Simulation summary

Formula & Symmetry & System & Theory & Remark & Result \\
\hline
C5 Mo1 Ti4 & R$\bar{3}$m, #166 & Zr$_{\mathrm{Ti}}$ center (site 1 of 2), with 8.33% zirconium & HSE06 & doubtful: the cell isn't fully relaxed & density of states within about 0.4 eV of the Fermi level 0.154 states/eV per atom \\
Ba1 In3 Sr2 & - & (101)-oriented film, around 8 Å thick, {310} surface in the parent cubic setting, substitutional Tl on the outermost In sites & PBEsol & - & mean distance to the nearest neighbour 3.374 Å; height between the outermost atoms 6.045 Å; distance from a replaced site to the nearest atom of the rest of the film 3.166 Å \\
RaMgPH & P3m1 & - & r2SCAN & - & volume 22.8 Å³/atom \\
Au2 Ba4 O8 Sr1 & I4/mmm, #139 & - & HSE06 & - & calculated band gap 2.82 eV \\
(100) Co1 Pd2 surface & C2/m, #12 & t$_{film}$ = 9.7 Å & MACE-MPA-0 (machine-learned potential) & - & surface energy 1.74 J/m2 \\
Mg2SSe & Pmmn & (100) surface, 7.5 Å film & r2SCAN & - & electron affinity 3.27 eV \\
Al2 B2 Fe1 & P4/mbm, #127 & - & vdW-DF2 & - & density of states within about 0.4 eV of the Fermi level 0.375 states/eV per atom; spin polarisation near the Fermi level 1.03 %; largest spin moment on one atom 0.090 μB \\
Zr3In & P63/mmc & - & r2SCAN+D3(BJ)-ATM & - & calculated band gap 0.00 eV \\
Ir5 Ru1 Si4 Ta2 & I4/mmm, #139 & - & rev-vdW-DF2 & - & energy of mixing from TaRu3Si2 and TaIr3Si2 in the P4/mmm structure -64.39 meV/atom \\
La1 Ni2 O4 & C2/c, #15 & Zr$_{\mathrm{La}}$ center, 1 out of 4 & HLE17 & - & net spin moment of the cell 3.004 μB; largest spin moment on one atom 0.433 μB \\
(010) Cd2 Hg1 Te3 surface & Imm2, #44 & t$_{film}$ = 13.8 Å & r2SCAN & - & ionization potential 5.28 eV \\
Nb1 Pd2 & - & (010)-oriented film, thickness ~10 Å, Ni replacing the outermost Pd atoms & PBEsol & - & mean distance to the nearest neighbour 2.615 Å; height between the outermost atoms 7.558 Å; distance from a replaced site to the nearest atom of the rest of the film 2.523 Å \\
titanium dichloride & R3m, #160 & - & HSE06+D3(BJ) & - & electron effective mass 1.08 m_e \\
Au1 Ca1 In1 Mg1 & - & (110)-oriented film, thickness ≈ 12 Å, indices referred to the ordered cell, Zn substituted for the outermost In & HSE12s & doubtful & density of states within about 0.2 eV of the Fermi level 0.506 states/eV per atom \\
(001) Ge2 Si2 Sn1 surface & C2/m, #12 & 11.0 Å slab, dangling bonds saturated with H & HSE03 & - & electron affinity 3.52 eV \\
Gd1 Pd2 Si2 & Fmmm, #69 & - & PBEsol & - & lattice constant a 5.813 Å; lattice constant b 5.824 Å; lattice constant c 9.921 Å; density 8.429 g/cm³; mean distance to the nearest neighbour 2.534 Å; mean distance from Si to its 5 nearest neighbours 2.419 Å \\